Computed values

crystal; system; theory; remark; initial-state Zn 1s binding energy relative to the average for zinc in the defect-free film [eV]; initial-state Zn 1s core-level binding energy shift relative to the same atom in the defect-free structure [eV]
reduced-density amorphous InGaZnO₄ (ρ = 5.53 g cm⁻³); "Zn atom (bonded to 4 O; 3.47 Å from the defect) at an O vacancy holding one H (charge +1; as H on metal; the missing O was bonded to 3 Ga and 1 Zn; nearest metals Ga at 2.1 Å, Zn at 2.2 Å, Ga at 2.4 Å, Ga at 2.5 Å and Ga at 3.1 Å)"; r2SCAN; "not checked against measurements; a learned potential made the glass; the structure isn't a minimum in HSE06; without the cell's charged background, about 0.2 eV higher per unit of positive charge; with the core hole its sign may differ"; 0.44; 0.27